Co3Cu5 (P4/mmm) (pH: 0, face: (0 0 1)) was studied in RPBE, where its potential at which H adsorbs in RPBE equals -0.14 V and its electrosorption valency of H in RPBE equals 1.